crystal & space group & method & remark & mixing energy relative to SnF2 and GeF2 in the P41212 structure [meV atom⁻¹] \\
\hline
SnGeF4 & C2221 & DFT-PBE & doubtful: it includes the strain energy of another functional's geometry & -0.602 \\